Calculated properties

At the HSE06 level, orthorhombic perovskite HfCdO3 shows a magnetic moment of 0.0 μ_B/atom.
As measured, HgSe (F-43m) has a cohesive energy of 1.78 eV per atom (heats of formation). As measured, HgSe (sphalerite, F-43m) has a density of 8.25 g/cm³. At the r2SCAN+rVV10 level, rhombohedral HgSe (R-3, no. 148) shows a density of 7.19 g cm⁻³, a formation energy with respect to competing phases of 96 meV/atom and a cohesive energy of the solid of 1.88 eV per atom.
At the r2SCAN+rVV10 level, monoclinic LuOCl (C2/m, no. 12) shows a mean atomic volume of 19 A^3/atom.
According to r2SCANh, tetragonal BiON3 (P4/nmm, no. 129) has a heat of formation of 0.0 eV per atom.
According to r2SCAN, monoclinic GaNa5Ge2 (P2_1/m, no. 11) has a density of 2.60 g cm⁻³, a formation energy with respect to competing phases of -33 meV/atom and a cohesive energy of the solid of 2.19 eV per atom.
At the HSE06 level, orthorhombic MnKF3 (Cmcm, no. 63) shows a decrease in HSE06 Eg on switching to the FM configuration of 0.81 eV and a FM-state bandgap (HSE06) of 4.43 eV.
At the r2SCAN level, KNaMn4P4 (P4/mmm) shows a mean atomic volume of 19 A^3/atom.
According to r2SCAN, monoclinic VBN2 (C2/m, no. 12) has a B0 of 140 GPa.
According to r2SCAN+U, orthorhombic FeSr2O4 (Cmce, no. 64) (remark: the magnetic order is undecided) has an energy of the lowest non-ferromagnetic order relative to the ferromagnetic state of 1 meV per magnetic atom.
At the r2SCAN level, Ca4Ag4Cd (I4/mmm) shows a magnetic moment of 0.0 μ_B/atom.
At the LDA level, orthorhombic GaLuO3 shows a magnetic moment of 0.0 μ_B/atom.
According to r2SCAN, orthorhombic MgLi2F4 (Imma, no. 74) has a magnetic moment of 0.0 μ_B/atom.
At the r2SCAN+U level, orthorhombic USc2YO6 (Pmc2_1, no. 26) shows a magnetic moment of 0.0 μ_B/atom.
According to r2SCAN+U (U by linear response), CrF4 (I41md) (element: Cr) has a r2SCAN+U band gap (own U, no V) of 2.66 eV.
At the r2SCAN level, rhombohedral ZnPt3Y2 (R-3m, no. 166) shows a mean atomic volume of 18 A^3/atom.
According to r2SCAN+U+rVV10, tetragonal CoNiO2 (P4/mmm, no. 123) has a heat of formation of -1.2 eV per atom.